{"formula": "bare monoclinic ZrO2(-111)", "case": "ordered monolayer of the thiol C18H38S (R-SH → RS* + H*, R = octadecyl, H* on a surface anion)", "xc": "rev-vdW-DF2", "remark": "not checked against measurements; a small difference, which magnifies errors; at one density or more, protons moved, so the layer isn't quite the equation's product", "incremental reaction energy per added molecule (2.25 → 4.51 nm⁻², negative if exothermic) [eV]": -2.2}
{"formula": "unfunctionalized TiN(100)", "case": "ordered monolayer of the phosphonic acid C2H7O3P (R-PO(OH)2 → RPO3H* + ½ H2, R = ethyl)", "xc": "r²SCAN+rVV10 on rev-vdW-DF2 geometries", "remark": "not checked against measurements; a small difference, which magnifies errors", "incremental reaction energy per added molecule (3.20 → 3.74 nm⁻², negative if exothermic) [eV]": -3.1, "incremental reaction energy per added molecule (3.74 → 4.48 nm⁻², negative if exothermic) [eV]": -3.6}
{"formula": "amorphous Al₂O₃ with 7.2 OH/nm²", "case": "inhibitor layer of acetic acid (bound by AcOH + OH* → C2H3O2* + H2O), 1.11 nm² surface unit cell", "xc": "optB88-vdW//r²SCAN+rVV10", "remark": "r2SCAN+rVV10 missed its lab check on layers' densities and losses; one patch of a glass that a learned potential made; the slab has a lower form", "differential reaction energy per molecule between coverages of 0 and 0.9 nm⁻² [eV]": -0.74, "differential reaction energy per molecule between coverages of 0.9 and 1.8 nm⁻² [eV]": -0.76, "differential reaction energy per molecule between coverages of 1.8 and 2.7 nm⁻² [eV]": -0.94, "differential reaction energy per molecule between coverages of 2.7 and 3.6 nm⁻² [eV]": -0.27, "differential reaction energy per molecule between coverages of 3.6 and 4.5 nm⁻² [eV]": 0.39}
{"formula": "clean Cu(111)", "case": "inhibitor layer of chlorotrimethylsilane (bound by SiMe3Cl → SiC3H9* + Cl*), 1.48 nm² surface unit cell", "xc": "r²SCAN+rVV10", "remark": "this method missed its lab check on layers' densities and losses; this layer may not form", "differential reaction energy per molecule between coverages of 0 and 0.7 nm⁻² [eV]": -1.02, "differential reaction energy per molecule between coverages of 0.7 and 1.3 nm⁻² [eV]": -1.11, "differential reaction energy per molecule between coverages of 1.3 and 2 nm⁻² [eV]": -1.22, "differential reaction energy per molecule between coverages of 2 and 2.7 nm⁻² [eV]": 0.89}
{"formula": "bare Ru(0001)", "case": "inhibitor layer of pyridine (bound by pyridine → pyridine*), 1.57 nm² cell", "xc": "rev-vdW-DF2//r²SCAN+rVV10", "remark": "r2SCAN+rVV10 missed its lab check on layers' densities and losses", "differential reaction energy per molecule between coverages of 0 and 0.6 nm⁻² [eV]": -2.45, "differential reaction energy per molecule between coverages of 0.6 and 1.3 nm⁻² [eV]": -2.28, "differential reaction energy per molecule between coverages of 1.3 and 1.9 nm⁻² [eV]": -2.06, "differential reaction energy per molecule between coverages of 1.9 and 2.5 nm⁻² [eV]": -1.83, "differential reaction energy per molecule between coverages of 2.5 and 3.2 nm⁻² [eV]": 0.54}
{"formula": "bare Mo(110)", "case": "inhibitor layer of bis(dimethylamino)dimethylsilane (bound by SiMe2(NMe2)2 → SiC6H17N2* + ½ H2), 1.54 nm² cell", "xc": "optB88-vdW//r²SCAN+rVV10", "remark": "r2SCAN+rVV10 missed its lab check on layers' densities and losses; its electronic state is in doubt; the full layer is bonded otherwise than a lone molecule", "differential reaction energy per molecule between coverages of 2 and 2.6 nm⁻² [eV]": 0.69}
{"formula": "wurtzite ZnO(0001) surface hydroxylated with 5.6 OH/nm² at bridging sites", "case": "inhibitor layer of butanethiol (bound by BuSH + OH* → C4H9S* + H2O), 1.44 nm² surface unit cell", "xc": "r²SCAN+rVV10", "remark": "this method missed its lab check on layers' densities and losses", "differential reaction energy per molecule between coverages of 4.2 and 4.9 nm⁻² [eV]": -1.00, "differential reaction energy per molecule between coverages of 4.9 and 5.5 nm⁻² [eV]": -0.83}
{"formula": "bare monoclinic WO3(001)", "case": "ordered monolayer of the thiol C18H38S (R-SH → RS* + H*, R = octadecyl, H* on a surface anion)", "xc": "BEEF-vdW on rev-vdW-DF2 geometries", "remark": "not checked against measurements; a small difference, which magnifies errors; at one density or more, protons moved, so the layer isn't quite the equation's product", "incremental reaction energy per added molecule (1.84 → 3.69 nm⁻², negative if exothermic) [eV]": -1.8}
{"formula": "clean TiO₂ anatase (101)", "case": "ordered monolayer of the alcohol C4H10O (R-OH → RO* + H*, R = butyl, H* on a surface anion)", "xc": "r²SCAN+rVV10 on rev-vdW-DF2 geometries", "remark": "not checked against measurements; a small difference, which magnifies errors; at one density or more, protons moved, so the layer isn't quite the equation's product", "incremental reaction energy per added molecule (2.58 → 3.45 nm⁻², negative if exothermic) [eV]": -1.3, "incremental reaction energy per added molecule (3.45 → 5.17 nm⁻², negative if exothermic) [eV]": -1.2}
{"formula": "clean W(110)", "case": "ordered monolayer of the phosphonic acid C6H7O3P (R-PO(OH)2 → RPO3H* + ½ H2, R = phenyl)", "xc": "r²SCAN+rVV10 on rev-vdW-DF2 geometries", "remark": "not checked against measurements; a small difference, which magnifies errors", "incremental reaction energy per added molecule (3.54 → 4.04 nm⁻², negative if exothermic) [eV]": -3.6, "incremental reaction energy per added molecule (4.04 → 4.72 nm⁻², negative if exothermic) [eV]": -4.6}
{"formula": "clean Au(111)", "case": "ordered monolayer of the carboxylic acid C19H38O2 (R-COOH → RCOO* + ½ H2, R = octadecyl)", "xc": "optB88-vdW on rev-vdW-DF2 geometries", "remark": "not checked against measurements; without the herringbone reconstruction; a small difference, which magnifies errors", "incremental reaction energy per added molecule (3.92 → 4.58 nm⁻², negative if exothermic) [eV]": -2.1, "incremental reaction energy per added molecule (4.58 → 5.49 nm⁻², negative if exothermic) [eV]": -2.3}
{"formula": "amorphous SiO₂ with 4.1 OH/nm²", "case": "inhibitor layer of trimethoxy(propyl)silane (bound by Si(nPr)(OMe)3 + H* → SiC5H13O2* + CH4O), 1.45 nm² surface unit cell", "xc": "rev-vdW-DF2//r²SCAN+rVV10", "remark": "r2SCAN+rVV10 missed its lab check on layers' densities and losses; one patch of a glass that a learned potential made; the slab has a lower form; this layer may not form", "differential reaction energy per molecule between coverages of 0 and 0.7 nm⁻² [eV]": -0.94, "differential reaction energy per molecule between coverages of 0.7 and 1.4 nm⁻² [eV]": -0.65, "differential reaction energy per molecule between coverages of 1.4 and 2.1 nm⁻² [eV]": -0.39, "differential reaction energy per molecule between coverages of 2.1 and 2.8 nm⁻² [eV]": -0.33, "differential reaction energy per molecule between coverages of 2.8 and 3.4 nm⁻² [eV]": 1.40}
{"formula": "clean Ir(111)", "case": "inhibitor layer of aniline (bound by aniline → aniline*), 1.59 nm² surface unit cell", "xc": "RPBE//r²SCAN+rVV10", "remark": "r2SCAN+rVV10 missed its lab check on layers' densities and losses; one more molecule would fit", "differential reaction energy per molecule between coverages of 0.6 and 1.3 nm⁻² [eV]": 0.24, "differential reaction energy per molecule between coverages of 1.3 and 1.9 nm⁻² [eV]": 1.09}
{"formula": "unfunctionalized Cu₂O(111)", "case": "ordered monolayer of C6H6O (R-OH → RO* + H*, R = phenyl, H* on a surface anion)", "xc": "r²SCAN+rVV10 on rev-vdW-DF2 geometries", "remark": "not checked against measurements; a non-stoichiometric surface may be more stable; a small difference, which magnifies errors; at one density or more, not every molecule is bonded to the surface; at one density or more, protons moved, so the layer isn't quite the equation's product; at one density or more, includes a rearrangement of the surface", "incremental reaction energy per added molecule (3.23 → 4.84 nm⁻², negative if exothermic) [eV]": -1.0}
{"formula": "hydroxylated rutile SnO2(110), with 4.7 terminal OH and 4.7 bridging OH per nm²", "case": "inhibitor layer of (dimethylamino)trimethylsilane (bound by SiMe3(NMe2) + H* → SiC3H9* + C2H7N), 1.29 nm² surface unit cell", "xc": "r²SCAN+rVV10", "remark": "this method missed its lab check on layers' densities and losses; this layer may not form", "differential reaction energy per molecule between coverages of 0 and 0.8 nm⁻² [eV]": -0.80, "differential reaction energy per molecule between coverages of 0.8 and 1.6 nm⁻² [eV]": -0.86, "differential reaction energy per molecule between coverages of 1.6 and 2.3 nm⁻² [eV]": -0.91, "differential reaction energy per molecule between coverages of 2.3 and 3.1 nm⁻² [eV]": 0.36}
{"formula": "bare Pt(111)", "case": "inhibitor layer of aniline (bound by aniline → aniline*), 1.67 nm² cell", "xc": "r²SCAN+rVV10", "remark": "this method missed its lab check on layers' densities and losses", "differential reaction energy per molecule between coverages of 0 and 0.6 nm⁻² [eV]": -2.89, "differential reaction energy per molecule between coverages of 0.6 and 1.2 nm⁻² [eV]": -2.41, "differential reaction energy per molecule between coverages of 1.2 and 1.8 nm⁻² [eV]": -1.92, "differential reaction energy per molecule between coverages of 1.8 and 2.4 nm⁻² [eV]": 0.35}